First-principles data

## β-Si3N4 (P63/m), Hf on Si's site next to Mg on Si's site, net spin 1 μB at charge +1 and 0 μB at charge 0, in a metastable form at charge 0
HISS results
remark: from an extrapolated curve; such barriers missed their lab check, and real ones can be far lower
classical hole-capture energy barrier from the crossing of the configuration-coordinate curves, initial charge 0: 0.02 eV
Marcus barrier height for hole trapping at the defect with charge 0: 0.03 eV

## HfZrO₄ (hafnium zirconium oxide) (Pc), Fe(Hf), net spin 4 μB at charge +2 and 5 μB at charge +1, in a metastable form at charge +1
hybrid DFT (HSE06) results
remark: the same atoms are lower as another defect; a lower electronic state was found; the host also self-traps holes; such barriers missed their lab check, and real ones can be far lower
classical hole-capture energy barrier from the crossing of the configuration-coordinate curves, initial charge +1: 0.05 eV
Marcus barrier height for hole trapping at the defect with charge +1: 0.06 eV

## cubic Y2O3 (Ia-3), Sb on Y's site, on the Y site with 6 O neighbours at a mean 2.28 Å, net spin 1 μB at charge -3 and 0 μB at charge -4
DFT (r2SCAN) results
remark: it has rearranged away from the named sites; one charge is never the lowest (negative U); the same atoms are lower as another defect; such barriers missed their lab check, and real ones can be far lower
classical electron capture barrier at charge -3 from the configuration coordinate diagram: 0.11 eV
Marcus electron-capture barrier, q = -3: 0.11 eV

## monoclinic InGaZnO₄ (indium gallium zinc oxide) (P2/m), Si(Ga)-N(O) complex, with its cations ordered, on the O site with 2 Ga + 2 Zn neighbours at a mean 2.03 Å, net spin 1 μB at charge +3 and 0 μB at charge +2
DD-r²SCAN results
remark: the pair isn't bound at some charges; the carrier changes its orbital on the way; such barriers missed their lab check, and real ones can be far lower
classical electron capture barrier at charge +3 from the configuration coordinate diagram: 0.20 eV
Marcus electron-capture barrier, q = +3: 0.17 eV
Marcus barrier height for hole trapping at the defect with charge +2: 0.03 eV

## β-Ga2O3 (C2/m), interstitial H next to interstitial O, net spin 1 μB at charge +2 and 0 μB at charge +1
DD-r²SCAN results
remark: the pair isn't bound at some charges; the host also self-traps holes; such barriers missed their lab check, and real ones can be far lower
classical hole-capture energy barrier from the crossing of the configuration-coordinate curves, initial charge +1: 0.00 eV
Marcus barrier height for hole trapping at the defect with charge +1: 0.00 eV

## anatase TiO₂, Zn(Ti), net spin 1 μB at charge -1 and 0 μB at charge -2
DFT (r2SCAN) results
remark: one charge is never the lowest (negative U); the host also self-traps holes; from an extrapolated curve; such barriers missed their lab check, and real ones can be far lower
classical hole-capture energy barrier from the crossing of the configuration-coordinate curves, initial charge -2: 0.12 eV
Marcus barrier height for hole trapping at the defect with charge -2: 0.14 eV

## hexagonal La2O3 (P-3m1), C on La's site, net spin 1 μB at charge -2 and 2 μB at charge -3, in a metastable form at charge -3
DFT (r2SCAN) results
remark: it has rearranged away from the named sites; one charge is never the lowest (negative U); the same atoms are lower as another defect; from an extrapolated curve; such barriers missed their lab check, and real ones can be far lower
classical electron capture barrier at charge -2 from the configuration coordinate diagram: 0.17 eV
Marcus electron-capture barrier, q = -2: 0.17 eV

## wurtzite GaN (P6₃mc), Ge(Ga)-F(N) complex, net spin 0 μB at charge +3 and 1 μB at charge +2
hybrid DFT (HSE06) results
remark: one charge is never the lowest (negative U); the pair isn't bound at some charges; one vibration describes it poorly; such barriers missed their lab check, and real ones can be far lower
classical hole-capture energy barrier from the crossing of the configuration-coordinate curves, initial charge +2: 0.00 eV

## HfO2 (Pca21), W on Hf's site, net spin 1 μB at charge +1 and 2 μB at charge 0
DD-r²SCAN results
remark: from an extrapolated curve; such barriers missed their lab check, and real ones can be far lower
classical hole-capture energy barrier from the crossing of the configuration-coordinate curves, initial charge 0: 2.09 eV

## cassiterite (SnO₂), Pt(Sn), net spin 1 μB at charge +1 and 0 μB at charge 0
hybrid DFT (HSE06) results
remark: such barriers missed their lab check, and real ones can be far lower
classical electron capture barrier at charge +1 from the configuration coordinate diagram: 0.52 eV
Marcus electron-capture barrier, q = +1: 0.64 eV
classical hole-capture energy barrier from the crossing of the configuration-coordinate curves, initial charge 0: 0.01 eV
Marcus barrier height for hole trapping at the defect with charge 0: 0.00 eV

## cubic C (Fd3̄m), Y(C), net spin 0 μB at charge +1 and 1 μB at charge 0
DFT (r2SCAN) results
remark: the spin is unsure; may be a broken-symmetry spin state; from an extrapolated curve; such barriers missed their lab check, and real ones can be far lower
classical hole-capture energy barrier from the crossing of the configuration-coordinate curves, initial charge 0: 1.26 eV

## 4H-SiC (P6₃mc), Cᵢ-P(C) complex, on the hexagonal site of C, net spin 0 μB at charge +1 and 1 μB at charge 0
HISS results
remark: may be a broken-symmetry spin state; it has rearranged away from the named sites; the carrier moves to other atoms on the way, and a lower barrier may exist; one vibration describes it poorly; such barriers missed their lab check, and real ones can be far lower
classical hole-capture energy barrier from the crossing of the configuration-coordinate curves, initial charge 0: 1.48 eV

## CuAu-type InGaAs₂, Sb(Ga), net spin 0 μB at charge +2 and 1 μB at charge +1
DFT (r2SCAN) results
remark: such barriers missed their lab check, and real ones can be far lower
classical electron capture barrier at charge +2 from the configuration coordinate diagram: 0.02 eV
Marcus electron-capture barrier, q = +2: 0.02 eV
classical hole-capture energy barrier from the crossing of the configuration-coordinate curves, initial charge +1: 0.01 eV
Marcus barrier height for hole trapping at the defect with charge +1: 0.01 eV

## tetragonal SrTiO₃, Pd(Ti), net spin 1 μB at charge -1 and 2 μB at charge -2
DD-r²SCAN results
remark: depends on the cell's size; may include a distortion of the host itself; from an extrapolated curve; such barriers missed their lab check, and real ones can be far lower
classical electron capture barrier at charge -1 from the configuration coordinate diagram: 0.01 eV
classical hole-capture energy barrier from the crossing of the configuration-coordinate curves, initial charge -2: 0.38 eV

## monoclinic ZrO₂, C(O), on the O site with 4 Zr neighbours at a mean 2.21 Å, net spin 0 μB at charge 0 and 1 μB at charge -1, in a metastable form at charge 0
hybrid DFT (HSE06) results
remark: one charge is never the lowest (negative U); a lower electronic state was found; the carrier changes its orbital on the way; one vibration describes it poorly; from an extrapolated curve; such barriers missed their lab check, and real ones can be far lower
classical electron capture barrier at charge 0 from the configuration coordinate diagram: 0.16 eV

## zinc-blende SiGe (F-43m), vacancy of Si next to interstitial O, an ordered alloy, net spin 1 μB at charge -1 and 0 μB at charge -2
hybrid DFT (HSE06) results
remark: the same atoms are lower as another defect; from an extrapolated curve; such barriers missed their lab check, and real ones can be far lower
classical hole-capture energy barrier from the crossing of the configuration-coordinate curves, initial charge -2: 1.32 eV

## tetragonal GeO₂, Os(Ge), net spin 2 μB at charge 0 and 1 μB at charge -1
DD-r²SCAN results
remark: such barriers missed their lab check, and real ones can be far lower
classical electron capture barrier at charge 0 from the configuration coordinate diagram: 0.00 eV
Marcus electron-capture barrier, q = 0: 0.00 eV

## low quartz (SiO₂), Sn(Si)-Ge(Si) complex, net spin 0 μB at charge 0 and 1 μB at charge -1
HISS results
remark: the same atoms are lower as another defect; one vibration describes it poorly; such barriers missed their lab check, and real ones can be far lower
classical electron capture barrier at charge 0 from the configuration coordinate diagram: 0.03 eV
Marcus electron-capture barrier, q = 0: 0.00 eV

## bixbyite In₂O₃ (Ia3̄), Hᵢ-N(O) complex, net spin 0 μB at charge +2 and 1 μB at charge +1, in a metastable form at charge +2
hybrid DFT (HSE06) results
remark: one charge is never the lowest (negative U); a lower electronic state was found; one vibration describes it poorly; the host also self-traps holes; such barriers missed their lab check, and real ones can be far lower
classical hole-capture energy barrier from the crossing of the configuration-coordinate curves, initial charge +1: 0.38 eV

## alpha-Al₂O₃, V(O)-F(O) complex, net spin 0 μB at charge -1 and 1 μB at charge -2
hybrid DFT (HSE06) results
remark: the same atoms are lower as another defect; such barriers missed their lab check, and real ones can be far lower
classical electron capture barrier at charge -1 from the configuration coordinate diagram: 0.26 eV

## wurtzite AlN, V(N)-Be(Al) complex, net spin 1 μB at charge +1 and 0 μB at charge 0
hybrid DFT (HSE06) results
remark: such barriers missed their lab check, and real ones can be far lower
classical electron capture barrier at charge +1 from the configuration coordinate diagram: 1.59 eV
Marcus electron-capture barrier, q = +1: 1.58 eV
classical hole-capture energy barrier from the crossing of the configuration-coordinate curves, initial charge 0: 0.12 eV
Marcus barrier height for hole trapping at the defect with charge 0: 0.08 eV

## cubic InP (F4̄3m), Rh(In), net spin 0 μB at charge +2 and 1 μB at charge +1
hybrid DFT (HSE06) results
remark: from an extrapolated curve; such barriers missed their lab check, and real ones can be far lower
classical electron capture barrier at charge +2 from the configuration coordinate diagram: 1.23 eV

## diamond cubic Si, Niᵢ-N(Si) complex, net spin 0 μB at charge +1 and 1 μB at charge 0, in a metastable form at charge 0
DFT (r2SCAN) results
remark: such barriers missed their lab check, and real ones can be far lower
classical hole-capture energy barrier from the crossing of the configuration-coordinate curves, initial charge 0: 0.00 eV
Marcus barrier height for hole trapping at the defect with charge 0: 0.00 eV

## B4 ZnO, V(O)-Ga(Zn) complex, net spin 0 μB at charge +3 and 1 μB at charge +2, in a metastable form at charge +2
hybrid DFT (HSE06) results
remark: one charge is never the lowest (negative U); the pair isn't bound at some charges; from an extrapolated curve; such barriers missed their lab check, and real ones can be far lower
classical electron capture barrier at charge +3 from the configuration coordinate diagram: 0.01 eV
Marcus electron-capture barrier, q = +3: 0.03 eV
Marcus barrier height for hole trapping at the defect with charge +2: 0.12 eV